Computed values

compound	symmetry	case	theory	remark	result
α-cristobalite SiO2(101) with 4.9 Q³ silanols/nm²	-	C atom (bonded to 3 H and C; 1.6 Å above the adsorbate-free surface's top heavy atom; one of 2 alike) of intact adsorbed GaEt3, coverage 0.61 per nm²	HSE06 ΔSCF on r²SCAN+rVV10 geometries	its lab check passed, but had no case like this	core-level C 1s binding energy (from the vacuum level of the adsorbate-free surface, calibrated to one measured line) 289.39 eV
interstitial molecular O2 in amorphous Ga2O3	-	at a site beside a void where it rests at charge 0 as a triplet O2 molecule, with O bonded to no metal, and O bonded to no metal	DD-PBE0	a learned potential made the glass; not checked against measurements, and a related check on crystals missed; one site in one model	transition level below conduction band (0/-2) 1.84 eV; transition level below conduction band (0/-1) 1.55 eV; transition level below conduction band (-1/-2) 2.14 eV
bare W(110)	-	C atom (in C3H9Si; bonded to 3 H and Si, and to W of the surface; one of 2 alike) of reacted SiMe3Cl (split into C3H9Si (on W) and Cl (on W)), coverage 0.88 per nm²	r²SCAN ΔSCF on r²SCAN+rVV10 geometries	its lab check passed, but had no case like this; other products may be lower	core-level C 1s binding energy (from the Fermi level, calibrated to one measured line) 283.87 eV
Ta3N5	Cmcm	P on N's site, on the 8f site with 4 Ta neighbours at a mean 2.12 Å	r2SCAN	-	distance from the P atom to its nearest neighbour, N (charge +6) 1.63 Å; displacement of the P atom from the lattice site (charge +6) 2.02 Å; distance from the P atom to its nearest neighbour, N (charge +4) 1.70 Å; displacement of the P atom from the lattice site (charge +4) 2.03 Å; distance from the P atom to its nearest neighbour, Ta (charge 0) 2.30 Å; displacement of the P atom from the lattice site (charge 0) 0.47 Å
third transition structure along the Si–N scission pathway for the aqueous reaction of HF with silicon nitride modeled as a Si(NH2)(OH)2-NHSiH3 cluster	-	3 further explicit waters, etchant at 1 mol/L, associative path; at this point: 2 H transfers	ωB97M-V/SMD//B3LYP-D4	-	Si-N Wiberg bond order (bond to the leaving group) 0.45; intrinsic atomic orbital charge on the central Si 1.88 e; intrinsic atomic orbital charge on the leaving N -0.94 e
gaseous GaC4H13N2 in the saturated vapor over solid Ga2(C2H7N2)2(Me)4 (C2H7N2 has SMILES CN(C)[NH-])	-	molecular crystal, space group P-1, 1 formula unit per primitive cell	PBE0-D4//rev-vdW-DF2	the same calculation in rev-vdW-DF2 missed its lab check on differences between like compounds; melting and decomposition are ignored; this method overstates metal-organics' vapor pressures, on average over tenfold	mole fraction (at the temperature where the vapor pressure is 1 Torr) 8.9e-08
R3m InGaZnO4 with 11.1% of the In atoms replaced by Nb (1.4×10²¹ cm⁻³)	-	crystal with Ga and Zn in separate layers, periodic array of neutral dopants, at the undoped r2SCAN lattice, site symmetry m, no spin-orbit coupling	HSE06 on r²SCAN geometries	this method missed its lab check; another form is close in energy, and other methods may prefer it	optical effective mass along c (undoped host with as many electrons in rigid bands) 0.534 m_e; optical effective mass perpendicular to c (undoped host with as many electrons in rigid bands) 0.424 m_e
antiparallel bilayer of WSe2 in AbA AcA stacking	-	sites lettered from the bottom, anions in capitals	HSE06-D3(BJ) on r²SCAN+rVV10 geometries	not checked against measurements; sensitive to the layer spacing, which this method didn't relax	energy relative to AbA BaB stacking 141.60 meV per unit cell